Computed values

r2SCAN+rVV10 predicts that K5SrTaP4 in Cc has an avg. Bader charge (K) of 0.75 e, an avg. Bader charge (Sr) of 1.44 e, an avg. Bader charge (Ta) of 1.54 e and an avg. Bader charge (P) of -1.68 e. r2SCAN+rVV10 predicts that Ge(SH)2S in Imm2 has a m*_DOS (electrons) of 0.97 m0, a conduction-band effective DOS at room temperature of 2.4e+19 cm⁻³, an energy offset of the second conduction band from the first of 1.98 eV, an effective mass (holes) of 1.1 m0, a valence-band density-of-states effective mass of 1.7 m0 and an effective density of states at the valence band edge at room temperature of 5.7e+19 cm⁻³. r2SCAN shifted to the HSE06 gap gives SrSb2B4O12 in C2/c a refractive index at 589 nm at 7° to the c axis of 1.67, a refractive index n along [010] at λ = 589 nm of 1.75 and a RI at 589 nm (almost normal to the bc plane) of 1.76. r²SCAN predicts that Zr2Ru5GeSi2 in P4/mbm (remark: metallic, and in good metals electrons carry most of the heat) has a bulk-to-shear modulus ratio of 2.21, a P-wave velocity V_P of 6.28 km/s, a S-wave velocity V_S of 3.33 km/s, a mean acoustic wave velocity of 3.73 km/s, a characteristic Debye temperature Θ of 450 K and a theoretical minimum κ_L of 1.2 W/mK. r²SCAN gives ZrMoZn4 in F-43m a partial DOS of Zr 4d states at E_F per eV and Zr atom of 0.34, a partial DOS of Mo 4d states at E_F per eV and Mo atom of 1.19 and a partial DOS of Zn 3d states at E_F per eV and Zn atom of 0.012. r²SCAN predicts that Ca3Lu4O9 in R3 has an avg. Bader charge (Ca) of 1.57 e, an avg. Bader charge (Lu) of 2.14 e and an avg. Bader charge (O) of -1.47 e. r²SCAN predicts that Mn3Pd4Sn in I4/mmm has a net spin moment μ_S from a spin-orbit calculation of 4.71 μB per formula unit. r²SCAN predicts that BaMgAu2 in R-3m has a product of resistivity and electron mean free path along the least favourable axis of 23.7 ×10⁻¹⁶ Ω m². r²SCAN gives Tm2Ni2In in Cmmm a magnitude of C_Q(In) of 260 MHz and a highest In NQR frequency of 43.1 MHz. r²SCAN predicts that Sr3Cu3Ga in C2/m has an avg. Bader charge (Sr) of 1.25 e, an avg. Bader charge (Cu) of -1.02 e and an avg. Bader charge (Ga) of -0.69 e. r2SCAN+rVV10 gives La2RhTe in P21/m a spectral reflectance R(λ) at 450 nm of 41 %, a spectral reflectance R(λ) at 550 nm of 37 %, a spectral reflectance R(λ) at 633 nm of 38 % and a spectral reflectance R(λ) at 650 nm of 38 %. r²SCAN predicts that YTaSi in P4/nmm has an electronic density of states N(E_F) with SO coupling of 0.34 per eV per atom and a cohesive energy per atom with spin-orbit coupling (SOC) of 6.09 eV per atom. HSE06 predicts that C6H19N4O7P in P21 has a calculated band-gap energy of 6.81 eV. r2SCAN+SOC predicts that BaO2 in C2/c has an energy separation of the spin-split valence bands of 0.00 meV, a spin-splitting coefficient α_VB of 0.00 eV Å, a SOC-induced conduction-band spin splitting of 0.00 meV and a conduction-band spin-splitting coefficient α of 0.00 eV Å. r²SCAN gives CoCr2Se4 in C2/m a single-crystal elastic constant C11 of 113 GPa, a single-crystal elastic constant C12 of 26.5 GPa, a single-crystal elastic constant C13 of 38.0 GPa, a single-crystal elastic constant C22 of 139 GPa, a single-crystal elastic constant C23 of 52.5 GPa and a single-crystal elastic constant C33 of 126 GPa. r2SCAN+U predicts that FeSnF4 in C2/c has a V_zz(Fe) of 14.8 ×10²¹ V/m², a η of the EFG at Fe of 0.47, a V_zz(Sn) of -17.1 ×10²¹ V/m² and a η of the EFG at Sn of 0.30. r²SCAN predicts that MgPd15In4 in P4/mmm has a real relative permittivity (n² − k²) at 633 nm of -8.0 and an imaginary permittivity ε″ at 633 nm of 28. r2SCAN+U gives vanadium disulfate in P1 a VBM offset between the two spin channels of 0.55 eV and an E_CBM(opposite spin) − E_CBM of 0.93 eV. r²SCAN gives Ba3PtIn3 in C2/m a number of electrons in occupied 5p states per In atom of 2.6 and an indium 5p band centre (filled states only, Fermi level at zero) of -1.62 eV. r²SCAN predicts that Sc3Pd4Si4 in Immm has an absorptive part of the interband relative permittivity at 3 eV of 13 and an absorptive part of the interband relative permittivity at 5 eV of 8.2. r2SCAN+U gives RbNp3O9 in P1 a largest sphere-integrated spin magnetic moment of 1.79 Bohr magnetons. r2SCAN+rVV10 predicts that the Mössbauer hyperfine parameters of 121Sb in SbP2O6F2 in P-3 has an isomeric shift of Sb referred to InSb of -3.52 mm/s, a quadrupole coupling eQV_zz at the Sb site of -0.14 mm/s, a V_zz(Sb) of 0.31 ×10²¹ V/m² and a η of the EFG at Sb of 0.00. r²SCAN gives KH3PO3F in P21/c a K_0 of 16 GPa. r²SCAN gives Nb4NiInC2 in P-6m2 a spectral reflectance R(λ) at 450 nm of 52 %, a spectral reflectance R(λ) at 550 nm of 50 %, a spectral reflectance R(λ) at 633 nm of 53 % and a spectral reflectance R(λ) at 650 nm of 53 %.